Computed values

According to r²SCAN on HSE06 geometries, beryllium replacing silicon in zinc-blende carborundum (3C polytype, charge 0, spin 1, about C2v symmetry) has a total beryllium spin population of 0.11 electrons, a total carbon spin population of 1.81 electrons and a total silicon spin population of 0.07 electrons.
According to PBEsol on HSE06 geometries, the vacancy-magnesium pair (V_{O}–Mg_{Zr}) in monoclinic zirconium(IV) oxide (space group P21/c) (charge +1, spin 1/2, on the O site with 3 Zr at a mean 2.09 Å, about C1 symmetry, nucleus: Zr with 7 O at 2.04 to 2.28 Å, 4.64 Å from the atom with the most spin) (remark: this charge is never the stable one; the isotropic part lacks core polarization) has an anisotropic component (A∥ − A_iso)/2 of the ⁹¹Zr hyperfine tensor of -1.44 MHz.
At the LAK on r²SCAN geometries level, an O atom (bonded to 4 In; to 3 In without the defect; 3.59 Å from the defect) at an O vacancy holding one H (charge -1; as H on metal; the missing O was bonded to 3 In and 1 Zn; nearest metals In at 2.0 Å, In at 2.0 Å, Zn at 2.3 Å, In at 2.5 Å and In at 3.7 Å) in amorphous InGaZnO_x (In/Ga/Zn molar ratio 5/1/3) (remark: such values missed their lab check; a learned potential made the glass; it may ionize in a larger cell; metals trap two of the electrons, and in HSE06 such forms are almost never as stable as charge +1) shows a C_Q(¹⁷O) of 2.83 MHz.
According to LAK on r²SCAN geometries, an O atom (bonded to 4 Zn; 4.00 Å from the defect) at interstitial H (charge +1; as a hydroxyl; nearest metals Zn at 2.4 Å, Zn at 2.6 Å, Zn at 3.1 Å, Ga at 3.1 Å and Zn at 3.1 Å) in amorphous Ga-Zn-O with Ga:Zn = 1:5 (remark: such values missed their lab check; a learned potential made the glass) has a C_Q(¹⁷O) of 1.95 MHz.
According to rev-vdW-DF2, CH2CH2I(ads) on O-precovered Ru(0001) with an O areal density of 9.8 × 10^14 cm⁻² (1.02 nm² cell) (remark: this method missed its lab check on clean surfaces) has an energy of formation from CH4(g), HI(g) and H2(g) of 0.89 eV.
According to r²SCAN+rVV10, layered hexagonal (held flat) Al0.75Sc0.25N with P on 2.08% of the anion sites (stress-free, one quasi-random Al36Sc12PN47 cell) has a cell volume per cation of 21.57 Å³ and a lattice parameter ratio c/a of 1.265.
At the rev-vdW-DF2 level, the SiH2CH3–H bond-breaking step SiH3CH3* → SiH2CH3* + H* on Si-terminated NbSi2(10-12) with 7.8 CH3O nm⁻² preadsorbed (1.53 nm² cell) (remark: this method missed its lab check on clean surfaces' barriers; the surface itself rearranges; an adsorbed state may be short-lived; the layer rearranges into a higher form than its reference, and a lower one may exist; the barrier may be far too high, as the top wasn't joined to the reactant; no saddle, as the path falls straight to the products) shows an energy barrier of the proposed pathway from the adsorbed reactant of 1.14 eV and a highest energy on the proposed pathway, referenced to products adsorbed on separate slabs of 0.70 eV.
According to DFT (PBEsol), polar orthorhombic (Pca21) ZrO2 with Y on 3.12% of the cation sites and H on 1.56% of the anion sites (stress-free, one quasi-random Zr31YO63H cell) (remark: not checked against measurements) has a Hill bulk modulus, BH of 205 GPa and a Hill average of the shear modulus, μH of 101 GPa.
According to r²SCAN+rVV10, the removal of one surface atom as Mo(g) on N-adsorbed Mo(211) (θ = 2.1 N/nm², initially adsorbate-free surface) (0.97 nm² cell) (remark: not checked against measurements; an upper bound; its electronic state is in doubt; r2SCAN+rVV10's magnetism here may be an artefact) has a removal energy of the most easily removed site found, with surface species providing any ligands of 6.88 eV.
According to ωB97M-V//ωB97X-D3(BJ), the gas-phase reaction Mo(cyclo[CH2CHCHCHCHCHCH])(CO)2 + Si(OH)3(Si(OH)3) → Mo(cyclo[CH2CHCHCHCHCHCH])(Si(OH)3)2(CO)2 (second reactant: a molecular model of an oxygen vacancy, which is an Si-Si bond; surface modeled: silica) (remark: another of the model's groups binds in the highest saddle, which may lie too low) has an Eckart tunnelling correction κ for the highest-energy TS at 100 °C of 1, an Eckart tunnelling correction κ for the highest-energy TS at 200 °C of 1, an Eckart tunnelling correction κ for the highest-energy TS at 300 °C of 1 and an Eckart tunnelling correction κ for the highest-energy TS at 400 °C of 1.
At the harmonic transition-state theory on RPBE//rev-vdW-DF2 level, the reaction TiCl4* + SiI3* → TiCl3* + SiClI3* on TiSi(210) with Si termination (axis convention b < c < a) (remark: an adsorbate has partly split; close to its periodic image, so may depend on the cell's size; only an estimate, as no saddle converged) shows a log10 of the forward reaction rate per site in s⁻¹ at unit coverages and 300 °C of -0.9.
According to r²SCAN on HSE06 geometries, the nitrogen-magnesium pair (N_{B}–Mg_{B}) in h-boron nitride (at the measured lattice, charge 0, spin 1/2, about C1 symmetry, nucleus: B with 3 N at 1.43 to 1.47 Å, 2.45 Å from the atom with the most spin) (remark: in a test radical the isotropic part was over 25% off the all-electron value) has an isotropic hyperfine parameter a for ¹¹B of -3.45 MHz and a ¹¹B anisotropic hyperfine constant b (A∥ = a + 2b) of 0.67 MHz.
At the harmonic transition-state theory on r²SCAN+rVV10//rev-vdW-DF2 level, the reaction Ti(C6H6)2* → Ti(cyclo[CCHCHCHCHCH])(C6H6)* + H* on Si-terminated C54-TiSi2(111) precovered with 13.2 H per nm² (1.82 nm² cell) (remark: the same calculation in rev-vdW-DF2 missed its lab check on clean surfaces' barriers; the surface itself rearranges; the layer rearranges into a lower form than its reference; the layer has a lower arrangement that the search missed; counts from the reactant's rearranged layer; the search may have missed a lower arrangement of the layer; may include a further rebuilding of the surface; may be too fast, as any rise to the separated fragments isn't counted) shows a log10 k_fwd (s⁻¹) at 200 °C of 2.7, a log10 k_fwd (s⁻¹) at 300 °C of 4.4 and a log10 k_fwd (s⁻¹) at 400 °C of 5.5.
According to r²SCAN+rVV10 + SOC, F substituting for Te in free-standing monolayer 2H-MoTe2 (remark: such values missed their lab check) has a transition level ε(2-/-) measured from the VBM of 1.61 eV, a transition level ε(2-/-) measured down from the CBM of -0.57 eV and a vacuum-aligned ε(-1/-2) of -3.33 eV.
At the harmonic transition-state theory on r²SCAN+rVV10//rev-vdW-DF2 level, the reaction of adsorbed Al(CH3)2Cl with adsorbed ZrF4 to adsorbed Al(CH3)2ClF and adsorbed ZrF3 on Al-terminated D0₂₃-ZrAl3(110) (remark: the same calculation in rev-vdW-DF2 missed its lab check on barriers; only an estimate, as no saddle converged; further bonds break past the saddle) shows a log10 of the forward reaction rate per site in s⁻¹ at unit coverages and 200 °C of -2.2, a log10 of the forward reaction rate per site in s⁻¹ at unit coverages and 300 °C of 0.6, a log10 of the forward reaction rate per site in s⁻¹ at unit coverages and 400 °C of 2.5 and a log10 of the reverse rate coefficient in s⁻¹ per surface site at 300 °C, for unit coverages of the reacting species of 5.3.
At the DFT (PBEsol) level, H substituting for O in a stack of amorphous ZrO2 sandwiched between TiN(001) electrodes, with 5.2 nm⁻² of excess O (1.9 Å from the electrode's outer plane at interface 1, at a site bonded to 1 Ti + 2 Zr, 8.6×10¹³ per cm²) (remark: one site in one model) shows a change in the electrode's Bader electron count caused by the defect of 0.36 and an atoms-in-molecules (AIM) net charge on the hydrogen atom of -0.57 e.
According to r²SCAN+rVV10, the ligand transfer Cl* + HCOOH → HCOO* + HCl, which hands HCOO to a top La atom (originally bonded to 8 Cl) on LaCl3(10-10) slab (1.96 nm² cell) has a d_O-La (new bond, product) of 2.34 Å.
At the optB88-vdW//rev-vdW-DF2 level, the reaction Cu(P(CH3)3)(Cp)* → Cu(P(CH3)3)* + (Cp)* on Al-terminated θ-CuAl2(001) precovered with 2.7 CH3CH(CH2)CH3 per nm² (1.83 nm² cell) (remark: the same calculation in rev-vdW-DF2 missed its lab check on clean surfaces' barriers; the surface itself rearranges; a bond is so stretched that an adsorbate may be little more than its pieces; the layer rearranges into a higher form than its reference, and a lower one may exist; the saddle has no imaginary mode on a rigid slab; the search may have missed a lower arrangement of the layer) shows a forward barrier Ea,fwd, referenced to the adsorbed reactant of 0.12 eV.
According to r²SCAN molecular dynamics, the recoil ejection of HfCl from the surface of rearranged form of bare monoclinic HfO2(001), then modified (added HCl: 0.9 per nm²) (kick along the outward normal to the group HfCl as a whole with ligands that it shared with its neighbours, which has 5 Hf-O and 1 Cl-Hf bonds to the surface and whose Hf lies 1.97 Å below the highest atom, 1.06 nm² cell at 0 K, one trajectory after a recoil of 18.75 eV, the departing fragment being the kicked atoms with any ligands that hung on them, less any that have broken away) has a greatest force pulling the departing fragment back of 6.00 eV/Å and a height gained by the departing fragment at the maximum pull-back force of 2.73 Å.
According to r2SCAN meta-GGA, a Ga atom (bonded to 4 O; 2.62 Å from the defect) at interstitial H (charge -1; as a hydroxyl; nearest metals Zn at 2.5 Å, Zn at 2.6 Å, Ga at 2.6 Å, Zn at 2.7 Å and Zn at 3.0 Å) in amorphous InGaZnO_x (In/Ga/Zn molar ratio 5/1/6) (remark: such values missed their lab check; a learned potential made the glass; it may ionize in a larger cell; metals trap two of the electrons, and in HSE06 such forms are almost never as stable as charge +1; includes a lasting rearrangement of the glass) has a NQCC C_Q for Ga-71 of 20.9 MHz and an EFG tensor asymmetry of 0.11.
According to rev-vdW-DF2//r²SCAN+rVV10, the etch step (*N)2(*NH)SiF + HF(g) + H2O(g) → (*N)2SiF2 + *NH2 + H2O(g) (HF breaking the Si-N back bond (to *NH), with H2O as the proton's relay) on a-Si3N4 surface at coverages of 4.3 nm⁻² for NH2 and 4.3 nm⁻² for NH (at the Si that starts bonded to F at 1.61, N at 1.70, N at 1.78 and N at 1.82 Å, whose 1.70 Å bond breaks, 1.16 nm² cell) (remark: not checked against measurements; its edge-sharing tetrahedra may be unusually reactive; one patch of a glass that a learned potential made; one site of one small amorphous model; the surface is metastable, as it has a lower form) has an energy of the separated products relative to the separated reactants of 1.08 eV.
At the HSE06 on r²SCAN geometries level, an O atom (bonded to 1 In and 2 Ga; 3.45 Å from the defect) at interstitial H (charge +1; as a hydroxyl; nearest metals Ga at 2.4 Å, Ga at 2.5 Å, In at 2.6 Å, In at 2.6 Å and In at 2.7 Å) in amorphous In-Ga-O with In:Ga = 1:1 (remark: such values missed their lab check; a learned potential made the glass) shows a C_Q(¹⁷O) of 6.09 MHz.
At the PBEsol on r²SCAN geometries level, vacancy-mediated migration of molybdenum in IrAl (space group Pm-3m) (on Al's site, paired with a vacancy of Al) (remark: not checked against measurements; activation energies built on it missed their lab check) shows an activation energy for migration in three dimensions of 3.43 eV and a peak energy of the highest impurity–vacancy exchange step, measured from the most strongly bound impurity–vacancy pair of 3.43 eV.
According to HSE06 on r²SCAN geometries, an O atom (bonded to 1 In and 2 Ga; to 2 In and 2 Ga without the defect; 3.60 Å from the defect) at interstitial H (charge +1; as a hydroxyl; nearest metals Ga at 2.4 Å, Ga at 2.5 Å, Zn at 2.9 Å, In at 3.1 Å and Ga at 3.2 Å) in amorphous InGaZnO_x (In/Ga/Zn molar ratio 1/2/1) (remark: such values missed their lab check; a learned potential made the glass) has a C_Q(¹⁷O) of 3.80 MHz.